First-principles data

Crystal, Case, Theory, Calculated lowest direct band-gap energy E_dir [eV]
PbI2, sheet, PBE+D3(BJ), 2.926
WSTe, isolated sheet, HSE06@PBE, 2.279
ordered In0.5Ga0.5S, "isolated sheet, 2L, θ = 180°, S-over-hollow registry", HSE06@PBE, 2.288
Bi2Te2S, "sheet, two layers, parallel, Te over S", RPBE+D3, 0.821